Calculated properties

At the r²SCAN+rVV10 level, a Si DB with three O nearest neighbours near the interface of SiO2/4H-SiC, polar faces (4.6 Å into the amorphous SiO2 from interface 1, the Si face, (0001), of 4H-SiC against SiO2, total charge 0, reaction: Si-H + NH3 → Si-NH2 + H2) (remark: one path at one site in one model; an end point may not be fully relaxed; the path dips below its start; not checked against measurements) shows an IS energy vs. isolated neutral passivated site + NH3(g) of -0.24 eV.